Computed values

We ran r2SCAN on Sc5MoN6 in C2/m and found that its ΔE$_f$ is -1.90 eV per atom.
When Tl on CdS(10-10) is calculated with r2SCAN, the interfacial energy σ is 0.229 J/m2.